First-principles data

Q: What does PET-MAD-S 1.6 (machine-learned potential) give for Ba2PdGe (R3m)?
A: The shear modulus (VRH average) is 5.71 GPa, the VRH Young's modulus is 15.25 GPa, the elastic stiffness c11 is 40.47 GPa, the elastic stiffness c12 is 19.60 GPa, the elastic stiffness c13 is 2.68 GPa and the elastic stiffness c33 is 22.20 GPa.

Task: estimate the GGA-PBEsol result for hexagonal WC (P-6m2, hexagonal).
Answer: average DOS within approximately ±0.4 eV of the Fermi level 0.159 states/eV per atom

Q: What does GGA-PBEsol give for Ga2Ag3Ca (P6/mmm, hexagonal)?
A: The average DOS within approximately ±0.4 eV of the Fermi level is 0.389 states/eV per atom.

Q: What does r²SCAN give for CaCsBr3(100) (Cmcm, orthorhombic) (t_film = 4.3 Å)?
A: The calculated lowest direct band-gap energy E_dir is 4.955 eV.

Q: What does GGA-PBEsol give for ordered Ga0.25Al0.75As0.75Sb0.25 (P3m1, trigonal)?
A: The average volume per atom is 24.3 A^3/atom.

Task: estimate the BEEF-vdW result for the (110) surface of V2Pt3Zn (P4/mmm) (5.8 Å film).
Answer: work function Φ 4.97 eV

Task: estimate the r2SCAN+D3(BJ)+SOC result for a neutral vacancy on the palladium sublattice (next to 4 Cu, 2 Hf and 6 Pd) in Cu2Pd5Hf (C2/m, monoclinic) (32 atoms/cell).
Answer: average DOS within approximately ±0.4 eV of the Fermi level 0.282 states/eV per atom

Q: What does r2SCAN+rVV10 give for the (110) surface of Ba2FeBiO6 (Fm-3m) (5.8 Å film) (remark: not the ground state)?
A: The CBM depth below vacuum is 4.31 eV.

Q: What does AM05 give for a gold atom occupying a palladium lattice site in FeSi-type AlPd (on 1 of 16 sublattice sites)?
A: The average DOS within approximately ±0.4 eV of the Fermi level is 0.223 states/eV per atom.

Task: estimate the r²SCAN result for the (100) surface of LaPtGe3 (P2/m) (8.5 Å film).
Answer: specific surface energy 1.08 J m-2

Task: estimate the r²SCAN result for a zirconium atom occupying a uranium lattice site in ReUB3 (P6_3/mmc, hexagonal) (on 1 of 12 sublattice sites).
Answer: lattice parameter along the a axis 5.057 Å, lattice parameter c 5.088 Å, mean distance between the dopant and its 12 nearest neighbours 2.639 Å and relative variation of the volume per atom -0.338 %

Task: estimate the r²SCAN result for a (001)-oriented film of Bi2GaIn6 (film thickness ~8 Å, plane indexed on the ordered lattice, Mg replacing the outermost In atoms).
Answer: calculated energy band gap 0.00 eV